First-principles data

formula	space group	system	functional	heat of solution of N on C's site [eV]	heat of solution of N on C's site at saturation [eV]	change of volume by one atom of N on C's site [Å³]
TaNb$_{4}$C$_{4}$	I4/m, No. 87	dilute N solute	r2SCAN	-1.83	0.26	-1.4
TiTaC$_{2}$	R-3m, No. 166	dilute N solute	r2SCAN	-2.24	0.35	-1.0